Formula  Symmetry  Method  Average volume per atom [Å³/atom]
LiAgI₂Br₆  P-1, #2  r²SCAN+rVV10  30.8
MnFe₂Te₃  P2₁/m, #11  r²SCAN+rVV10  24.7